dissociation of rearranged InHF2⁺ into InHF and F⁺ in the gas phase
functional: ωB97M-V//ωB97X-D3(BJ)
remark: not checked against measurements
dissociation energy (T = 0 K): 13.28 eV

the gas-phase dissociation MoOF2⁻ → MoOF + F⁻
functional: ωB97M-V//ωB97X-D3(BJ)
remark: not checked against measurements
dissociation energy (T = 0 K): 3.97 eV

gas-phase dissociation CF3CH=CHF⁺ → CHFCHCF2 + F⁺, parent molecule: (E)-1,3,3,3-tetrafluoropropene
functional: ωB97M-V//ωB97X-D3(BJ)
remark: not checked against measurements
dissociation energy (T = 0 K): 11.71 eV

gas-phase fragmentation of IrOF⁺ to O⁺ and neutral IrF
functional: ωB97M-V//ωB97X-D3(BJ)
remark: not checked against measurements; includes a large, rough spin-orbit shift
dissociation energy (T = 0 K): 8.72 eV

the gas-phase dissociation Hf(NH2)(NMe2)2⁻ → Hf(NH2)(NMe2) + NMe2⁻
functional: ωB97M-V//ωB97X-D3(BJ)
remark: not checked against measurements
dissociation energy (T = 0 K): 3.39 eV

gas-phase dissociation HfF4(NMe3)⁺ (in loosely held pieces) → HfF4 + NMe3⁺
functional: ωB97M-V//ωB97X-D3(BJ)
remark: not checked against measurements
dissociation energy (T = 0 K): 0.21 eV

gas-phase dissociation SnCp2⁻ (rearranged) → SnCp + Cp⁻
functional: ωB97M-V//ωB97X-D3(BJ)
remark: not checked against measurements
dissociation energy (T = 0 K): 1.30 eV

gas-phase elimination of the PF3⁻ anion from RhH(PF3)2⁻ to leave RhH(PF3)
functional: ωB97M-V//ωB97X-D3(BJ)
remark: not checked against measurements
dissociation energy (T = 0 K): 3.51 eV

gas-phase dissociation InMe(NMe2)2⁻ → In(NMe2)2⁻ + CH3
functional: ωB97M-V//ωB97X-D3(BJ)
remark: not checked against measurements
dissociation energy (T = 0 K): 1.21 eV

the gas-phase dissociation TiOI⁺ → TiO⁺ + I
functional: ωB97M-V//ωB97X-D3(BJ)
remark: not checked against measurements; unsure, as CCSD(T) disagrees
dissociation energy (T = 0 K): 1.93 eV

anion dissociation (FeOF2⁻ → FeOF⁻ + F, gas phase)
functional: ωB97M-V//ωB97X-D3(BJ)
remark: not checked against measurements; unsure, as CCSD(T) disagrees; the double hybrid and the other functionals disagree
dissociation energy (T = 0 K): 4.71 eV

the gas-phase dissociation SeI2⁻ → SeI⁻ + I
functional: ωB97M-V//ωB97X-D3(BJ)
remark: not checked against measurements
dissociation energy (T = 0 K): 1.40 eV

the gas-phase dissociation Hf(NMe2)3⁺ → Hf(NMe2)2⁺ + NMe2
functional: ωB97M-V//ωB97X-D3(BJ)
remark: not checked against measurements
dissociation energy (T = 0 K): 4.27 eV

the gas-phase dissociation BH2(OtBu)⁺ → BH(OtBu) + H⁺
functional: ωB97M-V//ωB97X-D3(BJ)
remark: not checked against measurements
dissociation energy (T = 0 K): 8.15 eV

the gas-phase dissociation AsCl2(NCO)⁺ → AsCl(NCO) + Cl⁺
functional: ωB97M-V//ωB97X-D3(BJ)
remark: not checked against measurements
dissociation energy (T = 0 K): 5.93 eV

gas-phase dissociation HfCl3(OEt)⁻ → HfCl2(OEt) + Cl⁻
functional: ωB97M-V//ωB97X-D3(BJ)
remark: not checked against measurements
dissociation energy (T = 0 K): 2.34 eV